Q: What does PBEsol on HSE06 geometries give for Ga on As's site next to S on As's site in zinc-blende GaAs (space group F-43m) (charge 0, spin 1/2, about C1 symmetry, nucleus: Ga with 1 Ga at 2.37 Å and 3 As at 2.46 to 2.47 Å, 2.37 Å from the atom with the most spin) (remark: sensitive to the k-mesh)?
A: The N↑ − N↓ in the atom's Voronoi cell is 0.005 electrons.

Task: estimate the HSE06 hybrid DFT result for a C atom occupying an O lattice site next to a S atom occupying an O lattice site in m-hafnium oxide (charge +1, spin 1/2, on the O site with 3 Hf at a mean 2.08 Å and the O site with 3 Hf at a mean 2.08 Å, about C1 symmetry, nucleus: Hf with 6 O at 2.04 to 2.23 Å and 1 C at 2.37 Å, 2.37 Å from the atom with the most spin).
Answer: N↑ − N↓ in the atom's Voronoi cell 0.043 electrons, s contribution to the site's PAW-sphere spin magnetisation 0.002 electrons, integrated p spin density inside the atomic PAW sphere 0.004 electrons and d contribution to the site's PAW-sphere spin magnetisation 0.030 electrons

Q: What does PBEsol on HSE06 geometries give for N on O's site next to interstitial Li in α-quartz SiO2 (space group P3221) (charge -1, spin 1/2, about C1 symmetry, nucleus: Si with 4 O at 1.60 to 1.62 Å, 3.14 Å from the atom with the most spin) (remark: this charge is never the stable one)?
A: The N↑ − N↓ in the atom's Voronoi cell is 0.008 electrons.

Task: estimate the DD-PBE0 on HSE06 geometries result for Bi at a substitutional site next to S at a substitutional site in c-silicon (charge 0, spin 1/2, about Cs symmetry, nucleus: Si with 4 Si at 2.35 to 2.37 Å, 3.73 Å from the atom with the most spin, mean of 2 alike) (remark: probably depends on the cell's size).
Answer: N↑ − N↓ in the atom's Voronoi cell 0.015 electrons

Q: What does r2SCAN on HSE06 geometries give for a Hf atom occupying an Al lattice site next to an Al vacancy in alpha-alumina (space group R-3c) (charge +1, spin 3/2, about C1 symmetry, nucleus: Hf with 6 O at 1.92 to 2.25 Å, part of the defect, 4.34 Å from the atom with the most spin) (remark: the ground state is unsure)?
A: The N↑ − N↓ in the atom's Voronoi cell is 0.000 electrons.

Q: What does r2SCAN on HSE06 geometries give for antisite B on the N sublattice next to antisite N on the B sublattice in hexagonal boron nitride (at the measured lattice, charge +1, spin 1/2, about Cs symmetry, nucleus: N with 1 N at 1.34 Å and 2 B at 1.45 to 1.54 Å, with the most spin)?
A: The N↑ − N↓ in the atom's Voronoi cell is 0.319 electrons.

Q: What does HSE06 hybrid DFT give for a Ru atom occupying a Zr lattice site in baddeleyite (zirconia) (charge -3, spin 1/2, about C1 symmetry, nucleus: Zr with 7 O at 1.98 to 2.30 Å, 3.65 Å from the atom with the most spin) (remark: this charge is never the stable one)?
A: The N↑ − N↓ in the atom's Voronoi cell is 0.007 electrons and the d contribution to the site's PAW-sphere spin magnetisation is 0.006 electrons.

Q: What does DD-PBE0 on HSE06 geometries give for a Sr atom occupying a Hf lattice site next to a Ti atom occupying a Hf lattice site in HfZrO4 (HZO) (space group Pc) (polar orthorhombic phase, Hf and Zr in alternate (001) planes, charge -1, spin 1/2, about C1 symmetry, nucleus: Hf with 7 O at 2.04 to 2.27 Å, 3.14 Å from the atom with the most spin) (remark: this charge is never the stable one)?
A: The N↑ − N↓ in the atom's Voronoi cell is -0.004 electrons.